Crystal	Space group	Case	Theory	Remark	Result	measured
Sr2Pd4As3Pb	P-4m2	(110) plane strained biaxially by -0.75%	MACE-MPA-0 (machine-learned potential)	-	atomic volume 21.5 Å³/atom	-
Fe9O10	P-1	-	PBEsol	not the ground state	ΔE_f -0.96 eV atom⁻¹	-
Gd3S2F4	I4/mmm	-	PBEsol+SOC	doubtful: the average over energy may be far from the value at the Fermi level itself, and can even change the other way	DOS within ~0.2 eV of E_F 1.991 states/eV per atom	-
MgCu2GeSe4	I-4	-	r2SCAN	-	ΔE_f -0.58 eV atom⁻¹	-
Ge2Si5C	P3m1	at 12 GPa	r2SCAN	-	DOS within ~0.2 eV of E_F 0.100 states/eV per atom	-
Heusler Co2MnGa	Fm-3m	+2.4% biaxial strain in the (001) plane	PBEsol+DMFT	-	maximum dynamically screened moment of a d shell in the paramagnetic state 3.243 μB; largest instantaneous d-electron local moment 3.466 μB	-
CoPtNiSi6	P3m1	-	LDA	-	DOS within ~0.2 eV of E_F 0.193 states/eV per atom	-
SnYbLi	P-6m2	-	r2SCAN-L	-	DOS within ~0.2 eV of E_F 0.411 states/eV per atom	-
RuCr8	I4/mmm	(001) plane strained biaxially by -3%	PBEsol	-	atomic volume 11.0 Å³/atom	-
MnLi2Br5	Cm	-	vdW-DF-cx	-	net spin moment 0.00 μB/atom	-
Ni5Co4	I4/mmm	-	EAM (force field)	without LO-TO splitting	highest Γ-point phonon frequency 274 cm-1	-
Ti5VTa4	P4/mmm	-	r2SCAN	-	mass per unit volume 9.942 g/cm³; average nearest-neighbor distance ⟨d_NN⟩ 2.784 Å; lattice parameter a 3.202 Å; c 16.52 Å; average distance from the Ti site to its first coordination shell 2.893 Å	-
Ni6CrGe	P4/mmm	-	PBEsol	-	net spin moment 0.23 μB/atom	-
SnSe	I4/m	at 3 GPa	LMBJ	-	theoretical bandgap 0.69 eV	SnSe (orthorhombic distorted rock salt) at ambient pressure: band gap = 0.9 eV (300 K, indirect)
Hf2Te3SeCl4	Cm	keeping the Hf2Te3SCl4 lattice	evGW0@r2SCAN	-	theoretical bandgap 1.34 eV	-
SiO2	P6222	-	r2SCAN	doubtful	hole eff. mass (directional harmonic avg.) 2.768 m0	-
RhIr3La2Ge4	P-4m2	-	PET-OMat-S (machine-learned potential)	-	ΔE_f -0.83 eV atom⁻¹	-
Cd5Be2STe6	Cm	-	r2SCAN	-	hole eff. mass (directional harmonic avg.) 0.291 m0	-
Zn2Si2P3Sb	C2	-	PBEsol+D3	-	m_e* 0.26 m0	-
trirutile VTa2O6	-	(100) plane strained biaxially by +1%	PBEsol+DMFT	not the ground state	maximum dynamically screened moment of a d shell in the paramagnetic state 2.906 μB; largest instantaneous d-electron local moment 3.003 μB	-
Ba2PdHg3Ga4	P-4m2	on the lattice of Ba2PdAu3Ga4	r2SCAN+SOC	-	DOS within ~0.2 eV of E_F 0.376 states/eV per atom	-
Pb7La3	Cmmm	-	HSE06	-	ΔE_f -0.58 eV atom⁻¹	-
SnY2GeO7	Cm	-	MACE-MPA-0 (machine-learned potential)	-	incompressibility 96 GPa	-
BaPbTa2O6	P4/mmm	-	MACE-MPA-0 (machine-learned potential)	-	ΔE_f -2.62 eV atom⁻¹	-